Simulation summary

| formula | space group | system | functional | remark | surface formation energy [J m⁻²] |
|---|---|---|---|---|---|
| GaSc2Sn3(001) | I4_1/amd, No. 141 | 22.6 Å thick | MACE-MPA-0 (machine-learned potential) | - | 0.9 |
| Co3FeY2(10-10) | P6_3/mmc, No. 194 | 4.4 Å thick | LDA+SOC | doubtful: it includes the strain energy of another functional's geometry | 1.7 |